First-principles data

Compound	Space group	Method	Result
C$_{10}$H$_{18}$Br$_2$N$_4$S$_2$Sn	P-1	r²SCAN+D3(BJ)	maximum first-shell C–neighbour separation r$_{max}$ 1.349 Å
C5H4N2O2	P21/m	HSE06+D3(BJ)	calculated band gap 4.35 eV
HgPt$_2$Sc	P4/mmm	PBEsol	cell volume per atom 17.0 Å^3/atom
ordered Mg$_{0.75}$Zn$_{0.25}$S	P-43m	r2SCAN	directional harmonic mean hole mass ⟨1/m$_h$*⟩⁻¹ 0.638 mₑ